Computed values

HSE06 hybrid DFT run on CrWP8 in C2 finished: DOS within ~0.2 eV of EF = 0.027 states/eV per atom
HLE17 run on VMo2S4Te2 in P3m1, no. 156 finished: DOS within ~0.2 eV of EF = 0.248 states/eV per atom, spin polarization near the Fermi level = 32.73 %, largest on-site spin moment = 1.618 Bohr magnetons
HSE06+D3(BJ) run on 3R-tantalum carbosulfide in R-3m, no. 166, +2% biaxial strain in the (0001) plane finished: DOS within ~0.2 eV of EF = 0.241 states/eV per atom, E(ε) − E(0) = 14.04 meV per atom, average in-plane normal stress (+ tensile, − compressive) = 7.319 GPa
DFT (PBEsol) run on Ta2NbN3 in P-6, +1.5% biaxial strain in the (0001) plane, other dimensions held finished: DOS within ~0.2 eV of EF = 0.115 states/eV per atom, E(ε) − E(0) = 11.18 meV per atom, average in-plane normal stress (+ tensile, − compressive) = 10.62 GPa
DFT (PBEsol) run on Hf2Zr2N3 in R3m, no. 160, -1.6% uniaxial strain along [0001] finished: DOS within ~0.2 eV of EF = 0.633 states/eV per atom, E(ε) − E(0) = 3.401 meV per atom, applied uniaxial stress (σ > 0 for tension) = -5.139 GPa
optB88-vdW run on Y2In2Ge2N in I4/mmm finished: DOS within ~0.2 eV of EF = 0.352 states/eV per atom
WC run on Sc3VRu4 in R-3m, no. 166, +1.5% biaxial strain in the (0001) plane finished: DOS within ~0.2 eV of EF = 0.603 states/eV per atom
HSE06 hybrid DFT run on Ba4Pt2AuZn in P-6m2 (remark: doubtful: the average over energy may be far from the value at the Fermi level itself, and can even change the other way) finished: DOS within ~0.2 eV of EF = 0.591 states/eV per atom
DFT-LDA run on Sc4Ru3Pd in Cmmm finished: DOS within ~0.2 eV of EF = 0.531 states/eV per atom
r2SCAN-L run on B2Al2NP3 in P3m1, no. 156, +1% uniaxial strain along [11-20] finished: DOS within ~0.2 eV of EF = 0.031 states/eV per atom
vdW-DF run on CuNiS2 in P6_3/mmc, no. 194 finished: DOS within ~0.2 eV of EF = 0.639 states/eV per atom
HLE17 run on CdHgSeTe in P4/nmm, no. 129 finished: DOS within ~0.2 eV of EF = 0.434 states/eV per atom
PBEsol+D3(BJ) run on In2AlBSb4 in Amm2, no. 38 finished: DOS within ~0.2 eV of EF = 0.061 states/eV per atom
MVS run on Mn4PtPdNi2 in Cmmm, at 10 GPa finished: DOS within ~0.2 eV of EF = 0.413 states/eV per atom, spin polarization near the Fermi level = -32.72 %, largest on-site spin moment = 3.609 Bohr magnetons
AM05 run on NiCu3 in Pmm2, on the lattice of AuCu3 finished: DOS within ~0.2 eV of EF = 0.641 states/eV per atom, average band velocity magnitude at EF = 3.972 10⁵ m/s
r2SCAN meta-GGA run on La2Au6Al in P-3m1, no. 164, +1.6% uniaxial strain along [0001] finished: DOS within ~0.2 eV of EF = 0.423 states/eV per atom, applied uniaxial stress (σ > 0 for tension) = 0.884 GPa